First-principles data

formula & system & functional & remark & reacting H-C distance at the transition state [Å] & reacting Hf-O distance at the transition state [Å] & reacting O-H distance at the transition state [Å] & r_TS(Hf–C), shortest of 5 reacting contacts [Å] & longest of the 5 reacting Hf–C distances at the transition state [Å] \\
\hline
amorphous HfO2 with 6.7 OH per nm² & reaction O-H* + HfCpCl3 → O-HfCl3* + CpH (HfCpCl3 = trichloro(cyclopentadienyl)hafnium) at a full inhibitor layer of acetylacetone (enol) (bound by Hacac + OH* → C5H7O2* + H2O; 3.3 per nm²), less one molecule per cell,, 1.19 nm² cell & r2SCAN+rVV10 & one patch of a glass that a learned potential made & 1.36 & 2.13 & 1.31 & 2.53 & 3.93 \\